{"compound": "orthorhombic CrAu5", "space_group": "#65", "system": "ε_biax = -2.25% in the (001) plane", "method": "MACE-MPA-0 (machine-learned potential)", "ω_max(Γ) of the simulation cell [cm⁻¹]": 177.9, "ΔE vs. the undeformed cell [meV atom⁻¹]": 6.197, "mean in-plane stress (negative in compression) [GPa]": -2.627}